Compound; Case; Theory; Remark; Quadrupole coupling C_Q of ¹⁷O [MHz]; Field-gradient asymmetry η
low-density amorphous InGaZnO4 (4.75 g/cm³); O atom (bonded to 1 In, 1 Ga and 2 Zn at 1.86 to 2.32 Å), defect-free, quenched sample 8; DFT (r2SCAN); "such values missed their lab check; a learned potential made the glass"; -2.19; 0.67